First-principles data

At the DFT (PBEsol) level, a single Au adatom at a B step (with a triangular microfacet) of Hf(0001) shows a closest Hf contact distance at the base of the step of 2.72 Å and a magnitude of the Hirshfeld-partitioned spin moment at the step foot of 0.00 Bohr magnetons.